P at the Cu(111)/C-terminated 3C-SiC(-1-1-1) coincidence interface, 1 solute per 0.72 nm², 13:9 surface unit cell match, twist angle 13.9°, SiC strain -1.4% and -1.4%; r2SCAN meta-GGA (remark: this method missed its lab check; an idealized interface, with no sites tried inside the SiC); Rice-Wang strengthening energy per solute atom (positive = strengthening, negative = embrittling), solute remaining on the Cu surface: -0.14 eV; areal change in interface separation energy caused by the solute, solute left on the Cu surface: -0.03 J m-2
Hf at the Σ7 (21-30)[0001] symmetric tilt grain boundary in hcp Ru, one solute atom per 0.61 nm²; RPBE (remark: only its sign in r2SCAN was checked against measurements; the host has moments that may be an artifact); Rice-Wang change in work of separation per solute atom, solute at its most stable site on either fracture surface (negative if embrittling): 0.32 eV
Ru dopant at the fcc-Cu Σ17[001](410) STGB, solute concentration at the boundary of 1 atom/0.79 nm²; DFT (PBEsol) (remark: only its sign in r2SCAN was checked against measurements); Rice-Wang change in work of separation per solute atom, solute left in its as-cleaved position (negative if embrittling): 0.98 eV
fcc Rh Σ9 (221)[1-10] symmetrical tilt grain boundary with Zr impurity, solute concentration at the boundary of 1 atom/0.87 nm²; RPBE (remark: only its sign in r2SCAN was checked against measurements); Rice-Wang change in work of separation per solute atom, solute at its most stable site on either fracture surface (negative if embrittling): -0.08 eV
Ru substituting for W at the coincidence interface of tetragonal WSi2(110) with Ta-terminated WC-type TaN(0001), one solute atom per 0.71 nm², matched at 4:9 surface cells, rotated by 0.2°, TaN strained by 3.1% and 2.3%; RPBE (remark: the same calculation in r2SCAN missed its lab check; an idealized interface, with no sites tried inside the TaN; the conductor would break within itself first); solute-induced change in the work of separation per solute atom in the Rice-Wang model, solute on the WSi<sub>2</sub> side after fracture (negative = embrittling): -0.50 eV
As at the Cu(111)/Ru(0001) coincidence interface, 0.72 nm² of interface per solute atom, supercell with 13:12 surface cells, rotation angle 16.1°, in-plane strains in Ru of -2.7% and -2.7%; r2SCAN meta-GGA (remark: this method missed its lab check; an idealized interface, with no sites tried inside the Ru; the conductor would break within itself first); Rice-Wang strengthening energy per solute atom (positive = strengthening, negative = embrittling), solute remaining on the Cu surface: -0.88 eV; areal change in interface separation energy caused by the solute, solute left on the Cu surface: -0.20 J m-2
Zr segregant at the Ti-terminated Mo(110)/TiN(111) coincidence interface, 1 solute per 0.98 nm², 14:13 surface unit cell match, twist angle 0.8°, TiN strain 0.2% and -2.7%; r2SCAN meta-GGA (remark: this method missed its lab check; an idealized interface, with no sites tried inside the TiN); Rice-Wang strengthening energy per solute atom (positive = strengthening, negative = embrittling), solute remaining on the Mo surface: -1.20 eV; areal change in interface separation energy caused by the solute, solute left on the Mo surface: -0.20 J m-2
substitutional Cl on the Co sublattice at the B20 CoSi(001)/bcc Ta(110) coincidence interface, 1.15 nm² of interface per solute atom, supercell with 6:15 surface cells, rotation angle 1°, in-plane strains in Ta of 2.7% and -3.2%; DFT (PBEsol) (remark: the same calculation in r2SCAN missed its lab check; an idealized interface, with no sites tried inside the Ta; the interface was relaxed in a higher electronic state; the conductor would break within itself first); Rice-Wang strengthening energy per solute atom (positive = strengthening, negative = embrittling), solute remaining on the Ta surface: -4.46 eV
Cu at the Σ5 (001) twist boundary in face-centred cubic Al, solute concentration at the boundary of 1 atom/0.80 nm²; DFT (PBEsol) (remark: only its sign in r2SCAN was checked against measurements); Rice-Wang change in work of separation per solute atom, solute left in its as-cleaved position (negative if embrittling): 0.32 eV
fcc Ir Σ9 (114)[1-10] symmetrical tilt grain boundary with Cu impurity, solute concentration at the boundary of 1 atom/1.25 nm²; RPBE (remark: only its sign in r2SCAN was checked against measurements; the parted cell's thin grains changed as it relaxed); Rice-Wang change in work of separation per solute atom, solute at its most stable site on either fracture surface (negative if embrittling): -0.47 eV
substitutional W on Si sites at the (101) twin boundary of MnP-type NiSi, solute concentration at the boundary of 1 atom/1.01 nm²; RPBE (remark: not checked against measurements; the fracture surfaces are metastable; may depend strongly on the coverage); Rice-Wang change in work of separation per solute atom, solute left in its as-cleaved position (negative if embrittling): 0.19 eV
In segregant at the coincidence interface between Cu(111) and β-Si<sub>3</sub>N<sub>4</sub>(0001), 1 solute per 0.50 nm², 9:1 surface unit cell match, twist angle 0°, Si<sub>3</sub>N<sub>4</sub> strain -0.3% and -0.3%; RPBE (remark: the same calculation in r2SCAN missed its lab check; an idealized interface, with no sites tried inside the Si3N4; the conductor would break within itself first; the fracture surfaces are metastable; holds only for this coverage, as the guest rebuilds the face; includes a transfer of charge that parted faces wouldn't have); solute-induced change in the work of separation per solute atom in the Rice-Wang model, solute on the Si<sub>3</sub>N<sub>4</sub> side after fracture (negative = embrittling): -0.67 eV
W at the Rh(111)/Ti(0001) coincidence interface, 1.00 nm² of interface per solute atom, supercell with 16:13 surface cells, rotation angle 13.9°, in-plane strains in Ti of 1.6% and 1.6%; DFT (PBEsol) (remark: the same calculation in r2SCAN missed its lab check; an idealized interface, with no sites tried inside the Ti; the conductor would break within itself first); Rice-Wang strengthening energy per solute atom (positive = strengthening, negative = embrittling), solute remaining on the Ti surface: 3.29 eV
Cl-doped Σ11 (113)[1-10] symmetric tilt grain boundary in fcc Au, solute concentration at the boundary of 1 atom/0.71 nm²; DFT (PBEsol) (remark: only its sign in r2SCAN was checked against measurements); Rice-Wang change in work of separation per solute atom, solute at its most stable site on either fracture surface (negative if embrittling): -2.41 eV
W substituting for Ru at the RuAl(110)/Ta-terminated WC-type TaN(0001) coincidence interface, 1 solute per 1.51 nm², 6:10 surface unit cell match, twist angle 24.7°, TaN strain 1.6% and -0.5%; RPBE (remark: the same calculation in r2SCAN missed its lab check; an idealized interface, with no sites tried inside the TaN; the conductor would break within itself first); solute-induced change in the work of separation per solute atom in the Rice-Wang model, solute on the RuAl side after fracture (negative = embrittling): -0.85 eV
W replacing Cu at the (112)[1-10] STGB in θ-CuAl<sub>2</sub>, solute concentration at the boundary of 1 atom/0.83 nm²; RPBE (remark: not checked against measurements; the fracture surfaces are metastable); Rice-Wang change in work of separation per solute atom, solute left in its as-cleaved position (negative if embrittling): 1.00 eV